First-principles data

bare (110)-oriented molybdenum surface, surface Mo atom (bonded to H and 10 Mo, and to C of the adsorbate; level with the adsorbate-free surface's top heavy atom) beside intact adsorbed butanal, adsorbed at an areal density of 0.89/nm² by r²SCAN on r²SCAN+rVV10 geometries => Bader effective charge of molybdenum in the ground state 0.13 e, Bader charge of Mo with the core hole (hole charge included) -0.31 e